Simulation summary

clean TiN(100), bis(ethylcyclopentadienyl)ruthenium adsorbed on a full inhibitor layer of dichlorodimethylsilane (bound by SiMe2Cl2 → SiC2H6Cl* + Cl*; 1.7 per nm²), supercell area of 1.78 nm² | rev-vdW-DF2//r2SCAN+rVV10 (remark: not checked against measurements) | molecular E_ads, negative for exothermic adsorption -0.83 eV
bare Cu(111) surface, tetrakis(dimethylamido)hafnium adsorbed on a full inhibitor layer of ethanethiol (bound by EtSH → C2H5S* + ½ H2; 6.1 per nm²), supercell area of 1.48 nm² | r2SCAN+rVV10 (remark: not checked against measurements) | molecular E_ads, negative for exothermic adsorption -0.51 eV
bare W(110) surface, WCl5 adsorbed on a full inhibitor layer of acetylacetone (enol) (bound by Hacac → C5H7O2* + ½ H2; 2.7 per nm²), supercell area of 1.48 nm² | r2SCAN+rVV10 (remark: not checked against measurements; the adsorbed precursor is ionized, so this holds only at about one per cell) | molecular E_ads, negative for exothermic adsorption -1.08 eV
methylated amorphous SiO2 with 2.8 Si-CH3/nm² and 1.4 OH/nm² (model of SiOCH), 1-hexene adsorbed, supercell area of 1.45 nm² | r2SCAN+rVV10 (remark: not checked against measurements; one patch of a glass that a learned potential made; the slab may have a lower form) | molecular E_ads, negative for exothermic adsorption -0.67 eV
bare Ru(0001), HfI4 adsorbed on a full inhibitor layer of butylphosphonic acid (bound by BuPO3H2 → PC4H10O3* + ½ H2; 5.7 per nm²), 1.57 nm² cell | optB88-vdW//r2SCAN+rVV10 (remark: not checked against measurements; the reference layer relaxed to a lower form) | molecular E_ads, negative for exothermic adsorption -0.71 eV
monoclinic ZrO2(-111), hydroxylated (4.5 bridging OH per nm²), bis(ethylcyclopentadienyl)ruthenium adsorbed on a full inhibitor layer of aniline (bound by aniline + OH* → C6H6N* + H2O; 2.3 per nm²), supercell area of 1.33 nm² | rev-vdW-DF2//r2SCAN+rVV10 (remark: not checked against measurements) | molecular E_ads, negative for exothermic adsorption -0.86 eV
amorphous TiO2 with 4.1×10¹⁴ OH/cm², acetylacetone (enol) adsorbed, supercell area of 1.46 nm² | optB88-vdW//r2SCAN+rVV10 (remark: not checked against measurements; one patch of a glass that a learned potential made) | molecular E_ads, negative for exothermic adsorption -1.19 eV
wurtzite CoO(0001) with 5.7 bridging OH per nm² (a model of native cobalt oxide), tetrakis(dimethylamido)hafnium adsorbed on a full inhibitor layer of aniline (bound by aniline + OH* → C6H6N* + H2O; 3.6 per nm²), less one molecule per cell,, supercell area of 1.40 nm² | r2SCAN+rVV10 (remark: not checked against measurements; includes a rearrangement of the surface) | molecular E_ads, negative for exothermic adsorption -1.02 eV